The (001) face of rutile VO2 (P4_2/mnm) (slab thickness = 4.3 Å) was studied in DFT (LDA), where its magnetic moment per atom equals 0.1 Bohr magnetons per atom. Within DFT (LDA), B2 FeAl is found to have a magnetic moment per atom of 0.4 Bohr magnetons per atom. Within DFT-PBE, Co2PtNi4 (C2/m) is found to have a magnetic moment per atom of 0.9 Bohr magnetons per atom. A thin film exposing the (010) face of NiCu2 (approximately 7 Å thick, with Ag on the outermost Cu sites) was studied in DFT-PBE, where its magnetic moment per atom equals 0.0 Bohr magnetons per atom. The (110) face of B2 FeRh (Pm-3m) (slab thickness = 10.5 Å) was studied in RPBE, where its magnetic moment per atom equals 2.1 Bohr magnetons per atom. Within DFT-PBEsol, DyAlO3 (R-3c) is found to have a magnetic moment per atom of 1.0 Bohr magnetons per atom. Experimentally, Co (Fm-3m) has a saturation moment per atom of 1.7 μB (close-packed cubic). fcc Co was studied in revPBE, where its magnetic moment per atom equals 1.6 Bohr magnetons per atom. Pd2PtNi12 (C2/m) was studied in DFT-PBEsol, where its magnetic moment per atom equals 0.6 Bohr magnetons per atom. Within WC, the (010) face of WVO4 (Cmmm) (slab thickness = 13.7 Å) is found to have a magnetic moment per atom of 0.4 Bohr magnetons per atom. A thin film exposing the (110) face of NiFe (approximately 10 Å thick, with Al on the outermost Fe sites) was studied in DFT-PBEsol, where its magnetic moment per atom equals 1.0 Bohr magnetons per atom. Within DFT-PBE, Ti4FeCo3 (Im-3m) is found to have a magnetic moment per atom of 0.3 Bohr magnetons per atom. HfMnGe (P-62m) was studied in DFT-PBEsol, where its magnetic moment per atom equals 0.7 Bohr magnetons per atom. CuCdHfSnO6 (R3) was studied in DFT-PBEsol, where its magnetic moment per atom equals 0.1 Bohr magnetons per atom. Within DFT-PBEsol, a thin film exposing the (010) face of Fe2Co (~8 Å slab cut parallel to {110} of the cubic parent structure, with Ru occupying the outermost Fe sites) is found to have a magnetic moment per atom of 1.4 Bohr magnetons per atom. Within DFT-PBE, the (110) face of L10 PtFe (slab thickness = 7.6 Å) is found to have a magnetic moment per atom of 1.7 Bohr magnetons per atom. The (001) face of Co2NiCu2 (Immm) (slab thickness = 18.6 Å) was studied in DFT-PBEsol, where its magnetic moment per atom equals 0.8 Bohr magnetons per atom.